Calculated properties

Crystal & Case & Method & Remark & Isotropic ⁶⁹Ga hyperfine coupling a [MHz] & Axial ⁶⁹Ga hyperfine coupling b (A∥ = a + 2b) [MHz] \\
\hline
gallium nitride & ($\mathrm{Al_{Ga}}$ + $\mathrm{Mg_{Ga}}$) complex, charge 0, spin 1/2, about C1 symmetry, nucleus: Ga with 4 N at 1.91 to 1.96 Å, 5.0 Å from the atom with the most spin & DD-PBE0 on HSE06 geometries & may not be the lowest state of this charge; not fully relaxed; the cell is far too small for this state; the isotropic part lacks core polarization & -26.2 & 1.62 \\